First-principles data

1. Zr4CBi4 [I4/mmm]: PET-OMAD-S (machine-learned potential) (remark: without LO-TO splitting) highest Γ-point phonon frequency 349 cm-1
2. orthorhombic AgCuMnO₃ [#52]: PBE+U cell length a 5.759 Å, lattice parameter b 5.594 Å, c-axis lattice parameter 9.009 Å